Simulation summary

gaseous LuO, name: lutetium monoxide / ωB97X-D3(BJ) / Lu-O distance: 1.778 Å
a Si dangling bond (backed by two O and one Si) near the interface of SiO2 on Si(001) (model 2), 0.9 Å into the amorphous SiO2 from interface 1 / HSE06 (remark: one site in one model) / net spin moment (charge state 0): 1 μB / length of the Si atom's shortest bond, to O (charge state 0): 1.636 Å / intrinsic atomic orbital (IAO) charge of the Si atom (charge state 0): 1.01 e / largest Hirshfeld spin of one atom, on Si (charge state 0): 0.51 μB
amorphous HfSiO4, one H2O molecule, at one cell's bottleneck, centred 1.37 Å from the nearest atom of the undisturbed glass, closest contact H to O 1.70 Å / rev-vdW-DF2 on r2SCAN+rVV10 geometries (remark: not checked against measurements; a learned potential made the glass; bonds of the glass change; for the intact gas, which may also react with the glass; the barrier is only a lower bound for its path) / barrier to permeation (highest point of the easiest path through the glass, relative to the free gas): 0.58 eV / barrier to diffusion (highest point of the easiest path through the glass, relative to the lowest site): 1.64 eV
gaseous AlMeI, name: iodo(methyl)aluminium / r2SCAN-D4//ωB97X-D3(BJ) / adiabatic ionization energy: 6.81 eV
the aqueous cleavage of the B-O bond of B(OH)2-OSi(OH)3 (a cluster model of borosilicate glass) by NH2O⁻, 3 further explicit waters, etchant at 1 mol/L, associative path / LC-ωPBE-D3(BJ)/SMD//B3LYP-D4 (remark: this method missed its lab check; the change with temperature is unreliable) / log10 of the Eyring rate per bond in s⁻¹ (80 °C, 1 mol/L of etchant): 5.3
the reaction RhCl(CO)2(g) + 4/3 Al(CH3)3(g) → RhAl(s) + 1/3 AlCl3(g) + 2 CO(g) + 4 CH3(g) / r2SCAN+rVV10//rev-vdW-DF2 (remark: this method missed its lab check, putting depositions too far uphill) / electronic reaction energy: 3.62 eV / reaction free energy with each gas at 1 bar (200 °C): 0.82 eV / reaction free energy with each gas at 1 bar (300 °C): 0.33 eV / reaction free energy with each gas at 1 bar (400 °C): -0.16 eV
CH₂C* dissociation to CHC* + H* on CO/Rh(111) with 6.0 CO species/nm², A = 1.01 nm² / harmonic transition-state theory on RPBE//rev-vdW-DF2 / log10 of the forward rate constant in s⁻¹ (200 °C): -0.6 / log10 of the forward rate constant in s⁻¹ (300 °C): 1.8 / log10 of the forward rate constant in s⁻¹ (400 °C): 3.5 / log10 of the backward rate constant in s⁻¹ (300 °C, per site at unit coverages): 5.5
H/O/TiN(111) with a full O layer on the next-layer N sites and an H:O ratio of 1:3, H sitting on O, reaction O-H* + Ru(tmm)(CO)3 → O-Ru(CO)3(tmm·H)* (Ru(tmm)(CO)3 = tricarbonyl(trimethylenemethane)ruthenium) at a full inhibitor layer of trimethoxy(propyl)silane (bound by Si(nPr)(OMe)3 + H* → SiC5H13O2* + CH4O; 1.8 per nm²), less one molecule per cell,, at a gas pressure of 10 Pa, in a 1.62 nm² simulation cell / transition-state theory on rev-vdW-DF2//r2SCAN+rVV10 (remark: not checked against measurements; from a constrained structure, not a true saddle; the product can fall back, so it assumes a further step that takes 1 s; with estimated vibrations) / log10 of the net rate per site in s⁻¹, ignoring competing reactions (150 °C): -9.1 / log10 of the net rate per site in s⁻¹, ignoring competing reactions (250 °C): -10.0 / log10 of the net rate per site in s⁻¹, ignoring competing reactions (350 °C): -10.6
outward diffusion of O at the stepped Ir(211) surface, the most weakly bound atom of an adsorbed layer of 9.6 O atoms/nm² (7 per cell), with the others left on the surface, from its most stable site up to 2.15 Å deep to that on the surface / r2SCAN+rVV10 + harmonic transition-state theory on rescaled rev-vdW-DF2 geometries and vibrations (remark: not checked against measurements; metastable, as a structure with another adatom moved lies lower; rough, as the saddle is mainly a motion of other atoms; the saddle leads to a state with another adatom moved) / log10 of the rate constant in s⁻¹ (200 °C): 12.2 / log10 of the rate constant in s⁻¹ (300 °C): 12.4 / log10 of the rate constant in s⁻¹ (400 °C): 12.5
rhombohedral aluminium fluoride, Cr at an interstitial site (Crᵢ) / r2SCAN with HSE06 band edges (remark: a lower state may be missing; a charge may not be stable; the guest may have taken a host atom's site) / lowest stable charge: -2 e
the gas-phase dissociation BMe(AsH3) → BMe + AsH3 / B2GP-PLYP-D3(BJ)//ωB97X-D3(BJ) (remark: not checked against measurements; a ground state's spin is unsure) / bond dissociation energy at 0 K: 0.07 eV
F-covered Ru(0001) (4.0 F atoms per nm² on the terrace), etch step *RuO2 + *F → RuO2F(g) (the Ru is an adatom, and takes F from the terrace), cell area 1.01 nm² / r2SCAN+rVV10 (remark: not checked against measurements; a lower path may exist; a structure isn't fully relaxed; the products lie above the transition state; the saddle covers only part of the step) / activation barrier (from the start of the path): 0.29 eV